Computed values

Formula & Space group & Case & Functional & Remark & E_b of interstitial N to the vacancy (no ZPE, E_b > 0 for attraction) [eV] & Trapping energy of interstitial nitrogen at the vacancy (positive if trapping is favourable, including r2SCAN zero-point energy) [eV] \\
\hline
TiC & Fm-3m & N trapped at a vacancy of C, N next to 6 Ti & r2SCAN+rVV10 on rescaled r2SCAN geometries & not checked against measurements; the lowest interstitial has a host atom off its site, which may take a high barrier to reach; in the undisturbed crystal it would dissolve less, bind to vacancies much more strongly and perhaps move faster & 4.32 & 4.32 \\